First-principles data

According to rev-vdW-DF2, CH3NH2 adsorbed on Si-terminated CoSi2(111) (remark: this method missed its lab check) has an adsorption energy E_ads (negative = bound) of -1.16 eV and a ΔEf (vs. CH4(g), NH3(g), H2(g)) of -0.12 eV.

According to DFT (PBEsol), C at the coherent interface of Rh(111) with Ru(0001) (one solute atom per 0.75 nm², matched at 1:1 surface cells, rotated by 0°, Ru strained by -0.6% and -0.6%) (remark: not checked against measurements; an idealized interface, with no sites tried inside the Ru) has a segregation energy at the most stable site, relative to an interstitial site in bulk Rh (negative = favorable segregation) of -0.07 eV.

According to r²SCAN ΔSCF on r²SCAN+rVV10 geometries, a Si atom (in C8H11O2Si; bonded to 2 O and C, and to O of the surface) of the adsorbed product of the step O-H* + SiPh(OMe)3 → O-SiPh(OMe)2* + MeOH on amorphous SiO2 with a surface OH density of 4.1 nm⁻² (coverage 0.69 per nm²) (remark: its lab check passed, but had no case like this; one small patch, and a learned potential made the glass; the surface is metastable, as it has a lower form; the product may have lower forms) has a Si 2p3/2 core-level binding energy (CLBE, from the surface's pre-adsorption vacuum level, aligned to one measured peak) of 107.79 eV, a Si 2p3/2 relative binding energy (substrate line set to zero) of -1.07 eV, a Si 2p3/2 initial-state shift vs. the substrate line of -0.93 eV and a ΔBE_final(Si 2p3/2) vs. substrate peak of -0.14 eV.

At the PBE0-D3(BJ)//ωB97X-D3(BJ) level, the gas-phase dissociation Hdmap → CH2NMe2 + CH3CHOH (parent molecule: 1-dimethylamino-2-propanol) (remark: not checked against measurements) shows an energy required to break the bond at T = 0 K of 3.18 eV.

At the HSE06 on r²SCAN geometries level, an In atom (bonded to 6 O; to 5 O without the defect; 3.02 Å from the defect) at interstitial H (charge -1; as a hydroxyl; nearest metals In at 2.6 Å, Zn at 2.6 Å, Ga at 2.7 Å, Ga at 2.8 Å and In at 3.0 Å) in glassy InGaZnO4 (remark: such values missed their lab check, which had only other elements; a learned potential made the glass; metals trap two of the electrons, and in HSE06 such forms are almost never as stable as charge +1; includes a lasting rearrangement of the glass) shows a nuclear quadrupole interaction constant C_Q(¹¹⁵In) of -337 MHz.

According to r²SCAN+rVV10//rev-vdW-DF2, the reaction MoO2I2(g) + 3/2 Si2H6(g) → Mo(s) + SiI2(g) + 2 SiO(g) + 9/2 H2(g) (remark: this method missed its lab check, putting depositions too far uphill) has a ZPE-uncorrected reaction energy (electronic energies only) of 3.91 eV, a reaction free energy at 200 °C with each gas at 1 bar of 0.71 eV, a reaction free energy at 300 °C with each gas at 1 bar of 0.10 eV and a reaction free energy at 400 °C with each gas at 1 bar of -0.51 eV.

At the scalar-relativistic ωB97M-V level, a two-atom system of uncharged F and Pt in free space (lowest electronic state found, head-on collision, by centre-of-mass energy) (remark: not checked against measurements) shows a minimum approach distance at an energy of 1000 eV of 0.507 angstrom and a minimum approach distance at an energy of 3000 eV of 0.3453 angstrom.

According to ωB97X-D3(BJ), the ligand redistribution AlH(CH3)2(g) + SiCl4(g) → AlH(CH3)Cl(g) + SiCl3CH3(g) has a 298 K reaction entropy at 1 bar of 8.2 J/(mol K) and a zero-point vibrational energy contribution to the heat of reaction of 5.0 kJ mol⁻¹.

At the r²SCAN+rVV10 level, HfCl4 adsorbed on a clean amorphous HfO2 surface (coverage 0.84 per nm², intact) (remark: partly dissociated, with a bond stretched by over 18%; one small patch, and a learned potential made the glass; at best metastable, as a reacted form is lower in r2SCAN+rVV10) shows a Bader charge on the adsorbate (net, positive for electron loss) of -0.10 e and a shift in the local vacuum level above the surface upon adsorption of 1.06 eV.

At the r2SCAN meta-GGA level, fcc Rh symmetric tilt Σ5 (310)/[001] GB with Ag solute (substituting for Rh 1.8 Å from the boundary plane, one solute atom per 0.91 nm²) (remark: this method missed its lab check) shows a dopant or impurity segregation energy, bulk Rh substitutional site as zero (negative if trapped) of -0.08 eV.

According to RPBE//rev-vdW-DF2, cyclo[CCHCHCHCHCH] adsorbed on Ru/Si-terminated CsCl-type RuSi(110) (remark: the same calculation in rev-vdW-DF2 missed its lab check) has a formation energy referenced to gas-phase CH4 and H2 of 8.15 eV.

At the LAK with a full core hole on r²SCAN geometries level, the mean spectrum of 8 random O atoms in amorphous 2:1:1 indium-gallium-zinc oxide (defect-free, quenched sample 2, 1 eV broadening, energy scale calibrated to ZnO's measured peak) (remark: not checked against measurements; a learned potential made the glass) shows a X-ray absorption cross-section σ at O K-edge peak 1 of 2 of 0.86 Mb and a σ_peak (O K-edge, 2nd of 2 peaks) of 0.73 Mb.

At the B2GP-PLYP-D3(BJ)//ωB97X-D3(BJ) level, the Cl-loss channel forming TiCl3(NH3)⁻ in DEA to gaseous TiCl4(NH3) (remark: not checked against measurements) shows a 0 K thermochemical threshold energy of 2.00 eV.

At the ωB97X-D3(BJ) level, the abstraction TS for SiH3N(CH3)2(g) + CH3(g) → SiH3N(CH2)(CH3)(g) + CH4(g) (doublet path) shows a C-H distance (breaking bond) of 1.28 angstrom, a Mayer bond index of the breaking C···H bond of 0.60, an incipient C–H bond distance of 1.45 angstrom and a forming-bond C-H Mayer BO of 0.45.

At the ωB97M-V//ωB97X-D3(BJ) level, the gas-phase dissociative ionization e⁻ + SiCl(NMe2)2 → SiCl(NMe2)⁺ + NMe2 + 2 e⁻ (remark: not checked against measurements) shows a 0 K thermochemical threshold energy of 10.43 eV.

At the harmonic transition-state theory on RPBE//rev-vdW-DF2 level, the reaction Ti(N(CH3)2)(Cp)* → Ti(N(CH3)2)* + (Cp)* on Al-terminated γ-TiAl(110) (remark: may include the slab's own magnetism) shows a log₁₀ of the forward rate constant kf (s⁻¹) at 200 °C of -6.5, a log₁₀ of the forward rate constant kf (s⁻¹) at 300 °C of -2.9, a log₁₀ of the forward rate constant kf (s⁻¹) at 400 °C of -0.4 and a log10 kb (s⁻¹ per site, unit coverages) at 300 °C of 8.5.

At the LC-ωPBE-D3(BJ)/SMD//B3LYP-D4 level, H3PO4-assisted hydrolysis of the Si–N bond in the silicon nitride cluster model Si(OH)3-NHSi(OH)3 in aqueous solution (3 further explicit waters, etchant at 1 mol/L, associative path) (remark: this method missed its lab check) shows a complexation free energy at 25 °C (reactant complex minus separated reactants) of 20.0 kJ mol⁻¹, an activation free energy from the separated reactants to the first transition state (Si–O bond formation) at 25 °C of 46.8 kJ mol⁻¹, a ΔG(INT) vs. separated reactants (adduct, 25 °C) of 22.7 kJ mol⁻¹ and a Gibbs free energy change from the separated reactants to the product complex at 25 °C of -40.5 kJ mol⁻¹.

According to r²SCAN-D4//PBE0-D3(BJ), the gas-phase reaction GeEt4 → GeEt3 + Et has a bond dissociation enthalpy at 298 K of 289.8 kJ mol⁻¹.

According to PBE0-D3(BJ)/SMD//B3LYP-D4, the aqueous cleavage of the Si-Si bond of SiH-Si at a corner of a ten-atom cage cut from silicon and capped with H, as on a (111) face (a cluster model of silicon) by water (3 further explicit waters, in pure water, associative path) (remark: this method missed its lab check; the change with temperature is unreliable) has a log10 k (Eyring, per bond, k in s⁻¹, 80 °C, pure water) of -7.9 and a log10 k (Eyring, per bond, k in s⁻¹, 160 °C, pure water) of -5.6.

According to r²SCAN (VASP), Sc_Si at the ISF on the (111) plane in Si (No. 227) (charge -1) has a net atomic charge of Sc from Bader analysis, site nearest the fault plane of 1.5 e, a minimum Sc–Si separation for the site nearest the fault plane of 2.604 angstrom, a Sc off-site displacement (site nearest the fault plane) of 0.06 angstrom, a QTAIM charge of Sc at a site remote from the fault of 1.5 e, a minimum Sc–Si distance far from the fault plane of 2.593 angstrom and an off-center displacement of Sc far from the fault of 0.02 angstrom.

At the rev-vdW-DF2 level, WBr5 adsorbed on Si-terminated tetragonal WSi2(112) shows a shortest W–Si bond length between adsorbate and surface of 2.48 angstrom, a minimum W-W bond length between adsorbate and surface of 3.27 angstrom, a shortest Br–Si bond length between adsorbate and surface of 2.36 angstrom and a longest W–Br bond in the adsorbed species of 2.77 angstrom.

According to r2SCAN meta-GGA, cubic RhSi (No. 198) (r2SCAN structure) has a ballistic conductance per unit area across the (001) plane of 0.0954 ×10¹⁵ S/m², a ballistic conductance per unit area across the (110) plane of 0.0980 ×10¹⁵ S/m² and a ballistic conductance per unit area across the (111) plane of 0.0997 ×10¹⁵ S/m².

At the r²SCAN on HSE06 geometries level, the V_Y defect in cubic Y2O3 (charge -2, spin 1/2, on the Y site with 6 O at a mean 2.28 Å, about C1 symmetry, nucleus: O with 4 Y at 2.26 to 2.33 Å, 2.79 Å from the atom with the most spin) (remark: this charge is never the stable one; in a test radical the isotropic part was over 25% off the all-electron value) shows a ¹⁷O isotropic hyperfine coupling constant of -9.63 MHz and an anisotropic part b of the ¹⁷O hyperfine interaction (A∥ = a_iso + 2b) of -10.0 MHz.

According to rev-vdW-DF2//r²SCAN+rVV10, the reaction Hf(NEtMe)4 → C12H31HfN4* + H* (by C-H scission; Hf(NEtMe)4 = tetrakis(ethylmethylamido)hafnium) at a full inhibitor layer of ethanol (bound by EtOH → C2H5O* + ½ H2; 4.7 per nm²), less one molecule per cell, on bare Cu(111) surface (1.48 nm² cell) (remark: not checked against measurements) has an apparent activation energy relative to the separated reactants of 0.51 eV, an energy barrier with respect to the adsorbed state of 1.33 eV and a change in transition-state energy due to the inhibitor (inhibited − uninhibited, most favorable site on each) of 1.27 eV.